Calculated properties

According to transition-state theory on r2SCAN+rVV10 (no better than guessing on published processes), the initial uptake of HfCl4 after the inhibitor acetic acid (100 Pa; a full layer wherever it stays) on bare W(110) versus amorphous Si3N4 with 4.3 NH2 and 4.3 NH per nm² (precursor supplied at 10 Pa) (remark: this method missed its lab check on sticking probabilities; first steps on ideal surfaces, not a film's selectivity; one patch of a glass that a learned potential made; the limits are for a further step that takes 1 s or no time; the slab has a lower form; this approach missed its lab check on selectivity; uptake on Si3N4 may be too high; uptake on W(110) is rough) has a lower limit of log10 of the uptake rate on W(110) over that on Si3N4 (150 °C) of -21.6, a lower limit of log10 of the uptake rate on W(110) over that on Si3N4 (250 °C) of -20.9, a lower limit of log10 of the uptake rate on W(110) over that on Si3N4 (350 °C) of -20.4, a upper limit of log10 of the uptake rate on W(110) over that on Si3N4 (150 °C) of -13.8, a upper limit of log10 of the uptake rate on W(110) over that on Si3N4 (250 °C) of -4.1 and a upper limit of log10 of the uptake rate on W(110) over that on Si3N4 (350 °C) of -3.6.